Simulation summary

With r2SCAN ΔSCF on r2SCAN+rVV10 geometries, we obtain for a surface In atom (bonded to 4 O, and to Cl of the adsorbate; 1.0 Å below the adsorbate-free surface's top heavy atom) beside reacted MoO2Cl2 (split into ClMoO2 (on In and O) and Cl (on In)) on pristine bixbyite-type In₂O₃(111) (θ = 0.56 nm⁻²) (remark: its lab check passed, but had no case like this; other products may be lower) a core-level In 3d5/2 binding-energy shift (relative to the substrate's own line) of 0.56 eV, an initial-state part of the In 3d5/2 shift (relative to the substrate's own line) of 0.49 eV and a final-state (screening) part of the In 3d5/2 shift (relative to the substrate's own line) of 0.07 eV.
With r2SCAN, we obtain for an In atom (bonded to 6 O at 2.10 to 2.59 Å) in amorphous InGaZnO_x (In/Ga/Zn molar ratio 10/1/1) (quenched sample no. 2, free of defects) (remark: such values missed their lab check, which had only other elements; a learned potential made the glass) a quadrupole coupling C_Q of ¹¹⁵In of -244 MHz and a field-gradient asymmetry η of 0.30.
Calculations on gaseous GeH3(SiH3) (name: (silyl)germane) with r2SCAN-D4//ωB97X-D3(BJ) (remark: not checked against measurements) yield an adiabatic ionization energy of 9.32 eV.
With one-shot HSE06 on r2SCAN+rVV10 orbitals and geometries, we obtain for a freestanding (110)-oriented ZrO₂ thin film 4 cation layers thick, cut from the ferroelectric orthorhombic Pca2_1 phase (polar c axis, bare surfaces) (remark: this method missed its lab check; the k-mesh can miss a band edge) an ionisation energy (from the bulk band edge, mean of both faces) of 6.88 eV.
With RPBE on rescaled r2SCAN geometries, we obtain for the chlorine interstitial in Al3 Ru2 in No. 139 (at 1 bar Cl₂, assuming no compound formation) (remark: not checked against measurements) a log10 of the solubility in Cl atoms per host atom (100 °C) of -65.7, a log10 of the solubility in Cl atoms per host atom (400 °C) of -38.8 and a log10 of the solubility in Cl atoms per host atom (800 °C) of -26.3.
Calculations on an In atom (bonded to 6 O; 3.52 Å from the defect) at an O vacancy holding two H (charge +2; as one H on metal and a hydroxyl; the missing O was bonded to 2 In and 1 Ga; nearest metals Ga at 1.9 Å, In at 2.0 Å, In at 2.3 Å, Ga at 3.3 Å and Zn at 3.6 Å) in amorphous InGaZnO4 (cooled at 3 K/ps) with HSE06 on r2SCAN geometries (remark: such values missed their lab check, which had only other elements; a learned potential made the glass; the sign means little, as η is near 1) yield a quadrupole coupling C_Q of ¹¹⁵In of -146 MHz.
Calculations on one Xe atom in low-density SiO₂ glass (at one cell's limiting aperture, a ring window of 10 Si and 10 O atoms, centered 2.88 Å from the closest atom of the undeformed glass, nearest contact Xe–O 3.08 Å) with r2SCAN on r2SCAN+rVV10 geometries (remark: not checked against measurements; the glass is a bond-switching model; the top is approximate, as no saddle converged) yield a barrier to permeation (highest point of the easiest path through the glass, relative to the free gas) of 0.53 eV and a barrier to diffusion (highest point of the easiest path through the glass, relative to the lowest site) of 0.64 eV.
Calculations on the surface reaction CH₂NH₂(ads) → CH₂NH(ads) + H(ads) on C49-TiSi₂(021) with Si termination (lattice parameters a < c < b) with rev-vdW-DF2 (remark: this method missed its lab check; the surface itself rearranges) yield an activation barrier from the adsorbed reactant of 1.19 eV.
Calculations on the gas-phase reaction [GaMe2(SMe)]2 → 2 GaMe2(SMe) with a collision-limit estimate on ωB97M(2)//PBE0-D3(BJ) (remark: not checked against measurements) yield a log10 of an upper bound on the high-pressure rate constant in s⁻¹ (200 °C) of 4.6, a log10 of an upper bound on the high-pressure rate constant in s⁻¹ (300 °C) of 7.2 and a log10 of an upper bound on the high-pressure rate constant in s⁻¹ (400 °C) of 9.0.
Calculations on LiTaO3 in R3c (LiNbO3-type structure, in shear on (11-20) along [1-100], other stresses relaxed) with r2SCAN (remark: past the first instability in r2SCAN) yield a volume change (at 17.5% shear strain) of 2.0 %, a volume change (at 18.4% shear strain) of 2.5 %, a volume change (at 19.2% shear strain) of 3.1 % and a volume change (at 21% shear strain) of 6.6 %.
With B2GP-PLYP-D3(BJ)//ωB97X-D3(BJ), we obtain for the gas-phase DI channel e⁻ + AlFBr₂ → 2e⁻ + AlFBr⁺ + Br (remark: not checked against measurements) a thermochemical threshold energy at 0 K of 12.20 eV.
Calculations on the tantalum interstitial in beta-trisilicon tetranitride in No. 176 (charge 0, spin 1/2, about S6 symmetry, nucleus: Si with 4 N at 1.73 to 1.74 Å, 5.36 Å from the atom with the most spin, mean of 6 alike) with r2SCAN on HSE06 geometries yield a net spin on the atom (in its Voronoi cell) of 0.000 electrons.
Calculations on an ordered monolayer of the carboxylic acid C13H26O2 (R-COOH → RCOO* + ½ H2, R = dodecyl) on bare (0001)-oriented ruthenium surface (5.29 molecules/nm², 1 per cell) with rev-vdW-DF2 yield a number of gauche bonds in the tails of 0 per cell, a mean number of bonds to the surface of 2 per molecule and a mean bond length from the molecule's O to the surface's Ru of 2.10 Å.
With LDA, we obtain for the anatase polymorph of TiO₂ with 2 Ga and 2 Ta incorporated substitutionally at Ti sites for every 8 formula units (stress-free C2/m cell, most stable atomic arrangement found, axes from the ideal anatase unit cell (a ≤ b)) (remark: the same calculation in PBEsol on the r2SCAN+rVV10 structure missed its lab check) an optical permittivity along a of 5.73, an optical permittivity along b of 5.56 and an optical permittivity along c of 5.27.
With harmonic transition-state theory on r2SCAN+rVV10//rev-vdW-DF2, we obtain for the reaction OSiO* → SiO* + O* on Si-terminated Mo3Si(110) (remark: the same calculation in rev-vdW-DF2 missed its lab check on barriers) a log10 of the forward rate constant in s⁻¹ (200 °C) of 2.2, a log10 of the forward rate constant in s⁻¹ (300 °C) of 4.1, a log10 of the forward rate constant in s⁻¹ (400 °C) of 5.4 and a log10 of the backward rate constant in s⁻¹ (300 °C, per site at unit coverages) of 8.5.
Calculations on the reaction (CH3)3CNH* → (CH3)3CN* + H* on W(110) with harmonic transition-state theory on RPBE//rev-vdW-DF2 yield a log10 of the forward rate constant in s⁻¹ (200 °C) of 11.3, a log10 of the forward rate constant in s⁻¹ (300 °C) of 11.7, a log10 of the forward rate constant in s⁻¹ (400 °C) of 11.9 and a log10 of the backward rate constant in s⁻¹ (300 °C, per site at unit coverages) of 0.4.
With DD-RSH-CAM, we obtain for interstitial B in YAl3N4 in Cm (an ordered alloy) (remark: a charge may not be stable; a lower state may be missing; this method missed its lab check) a transition level above valence band (-1/-2) of 4.17 eV and a transition level below conduction band (-1/-2) of 0.10 eV.
With HSE06 on r2SCAN geometries, we obtain for an O atom (bonded to 1 In and 2 Ga; 2.63 Å from the defect) at an O vacancy (charge 0; the missing O was bonded to 1 In and 2 Ga; nearest metals Ga at 1.5 Å, In at 1.9 Å, Ga at 2.4 Å, Ga at 2.7 Å and Ga at 3.5 Å) in In-Ga-O in the amorphous phase (In:Ga at. ratio 3:1) (remark: such values missed their lab check; a learned potential made the glass) a quadrupole coupling C_Q of ¹⁷O of 5.29 MHz.
With transition-state theory on rev-vdW-DF2//r2SCAN+rVV10, we obtain for bis(cyclopentadienyl)dimethylhafnium adsorbed on a full inhibitor layer of butanethiol (bound by BuSH + OH* → C4H9S* + H2O; 3.3 per nm²), less one molecule per cell, on a-HfO₂ slab with 6.7 surface OH per nm² (1.19 nm² surface unit cell, gas-phase pressure of 10 Pa) (remark: not checked against measurements; one patch of a glass that a learned potential made; with estimated vibrations) a log10 of the equilibrium fractional coverage by the intact molecule, ignoring reactions (250 °C) of -7.6.
Calculations on an O vacancy with added 2 H near the interface of amorphous HfO2 on amorphous In2O3 (5.4 Å into the amorphous HfO2 from interface 1) with HSE06 (remark: one site in one model; one charge is only metastable; the passivant doesn't stay bonded at the defect; a nearby site is lower; a lower state of another sort isn't counted; this method missed its lab check) yield a transition level above valence band of amorphous In2O3 (+4/+2) of 2.56 eV.
With r2SCAN-D4//PBE0-D3(BJ), we obtain for gaseous NiCl2(C2H4) an energy of the broken-symmetry singlet relative to the triplet of 17.1 kJ/mol.
Calculations on adsorbed cyclo[CH₂CH₂CH₂CH₂CH₂] on the Si-terminated IrSi(011) surface (axes b < a < c) with optB88-vdW//rev-vdW-DF2 (remark: the same calculation in rev-vdW-DF2 missed its lab check) yield an adsorption energy (negative if bound) of -0.58 eV and a formation energy (against CH4(g) and H2(g)) of 2.90 eV.
With r2SCAN+rVV10, we obtain for an isolated K atom on suspended single-layer h-BN with a V_B defect whose 3 nearest-neighbour atoms are replaced by O (remark: this method missed its lab check) a binding energy (at its deepest site, against the free atom, positive if bound) of 0.49 eV, an energy relative to the free atom (at the transition state for passing through) of 5.77 eV, an energy relative to bulk K (at its deepest site) of 0.43 eV, an energy relative to bulk K (at the transition state for passing through) of 6.69 eV, an energy relative to an adatom on the pristine sheet (at its deepest site) of -0.30 eV and an energy relative to an adatom on the pristine sheet (at the transition state for passing through) of 5.96 eV.
Calculations on the gas-phase reaction WOF4(NH3) → WOF4 + NH3 with PBE0-D3(BJ) yield a W-N distance to the leaving ligand in the reactant of 2.405 Å, a total Wiberg-Mayer bond order to the leaving ligand of 0.25, a relaxed force constant of the bond that breaks of 87 N/m, a Bader charge on the leaving ligand in the reactant of 0.11 e and an electronic dissociation energy to unrelaxed fragments of 124 kJ/mol.
With r2SCAN ΔSCF on r2SCAN+rVV10 geometries, we obtain for a Cl atom (bonded to Al of the surface) of reacted BCl3 (split into BCl2 (on O) and Cl (on Al)) on amorphous Al2O3 with 7.2 F per nm² (coverage 0.90 per nm²) (remark: its lab check passed, but had no case like this; one small patch, and a learned potential made the glass; the surface is metastable, as it has a lower form; other products may be lower) a core-level Cl 2p3/2 binding energy (from the vacuum level of the adsorbate-free surface, calibrated to one measured line) of 205.38 eV.
Calculations on orthorhombic tricopper germanide ((110) surface on top, current in-plane and orthogonal to [001], single-crystal, purely diffuse surfaces, a the shorter of the a and b axes) with r2SCAN + a Boltzmann size-effect model (remark: not checked against measurements; its bulk resistivity comes from a calculation that missed its lab check) yield a square-wire resistivity at 295 K (5 nm wide) of 23.9 μΩ cm, a square-wire resistivity at 295 K (10 nm wide) of 15.5 μΩ cm and a square-wire resistivity at 295 K (20 nm wide) of 11.1 μΩ cm.
Calculations on initially unpassivated NiAl(110) with oxygen adsorbed to an areal density of 26.0 atoms/nm² (periodic surface cell, 0.92 nm² in area) with r2SCAN+rVV10 (remark: a rebuilt layer, which a real surface needn't reach; from a provisional projection) yield a mean ICOHP of the intact back bonds to Ni before the modification (lifted surface Al bonded to 3 O of the added atoms) of -1.35 eV and a mean ICOHP of the intact back bonds to Ni after the modification (lifted surface Al bonded to 3 O of the added atoms) of -1.27 eV.
With HSE06, we obtain for nitrogen diffusing interstitially in 4H-carborundum (path: the lowest for long-range travel within one plane, charge 0) (remark: a rival form or path lies close; not checked against measurements) a migration volume (positive if pressure raises the barrier) of -1.2 Å³.
With harmonic transition-state theory on RPBE//rev-vdW-DF2, we obtain for Al(CH₃)₂ClF* + IrF₅* → Ir(CH₃)F₅* + Al(CH₃)ClF* on IrAl(110) (Al/Ir termination) (remark: only an estimate, as no saddle converged) a log10 of the forward rate constant in s⁻¹ (200 °C, per site at unit coverages) of -4.9, a log10 of the forward rate constant in s⁻¹ (300 °C, per site at unit coverages) of -1.5, a log10 of the forward rate constant in s⁻¹ (400 °C, per site at unit coverages) of 0.9 and a log10 of the backward rate constant in s⁻¹ (300 °C, per site at unit coverages) of -3.2.
Calculations on B adatom overlayer on Cu(111) (slab area 0.9 × 10⁻¹⁴ cm² per cell) with RPBE//rev-vdW-DF2 (remark: lies above a mixture of thinner and denser layers in rev-vdW-DF2) yield a mean formation energy per adsorbate (4.4 per nm², against BH3(g) and H2(g)) of -0.04 eV, a mean formation energy per adsorbate (6.7 per nm², against BH3(g) and H2(g)) of -0.31 eV, a mean formation energy per adsorbate (8.9 per nm², against BH3(g) and H2(g)) of -0.37 eV, a mean formation energy per adsorbate (11.1 per nm², against BH3(g) and H2(g)) of -0.45 eV, a mean formation energy per adsorbate (13.3 per nm², against BH3(g) and H2(g)) of -0.55 eV and a mean formation energy per adsorbate (15.5 per nm², against BH3(g) and H2(g)) of -0.50 eV.
Calculations on NbOI₂-structured monolayer NbOCl₂ (+2% isotropic in-plane strain, all dipoles reversed in unison, cell fixed along the path) with PBEsol (remark: not checked against measurements) yield a switching barrier of 75.76 meV per 8-atom cell.
With ωB97M-V//ωB97X-D3(BJ), we obtain for the reaction TaF₃(g) → TaF₂(g) + F(g) (remark: not checked against measurements; a ground state's spin is unsure) a bond dissociation energy at 0 K of 6.70 eV.